Simulation summary

1. GeSbTe₂ (#166): DFT (r2SCAN) width of the photon-energy range with indefinite permittivity 0.00 eV, C* 1, CIE 1976 lightness (L*) 93, red–green coordinate a* 0.00, CIELAB b* -1, minimum plasma frequency over polarization directions 7.79 eV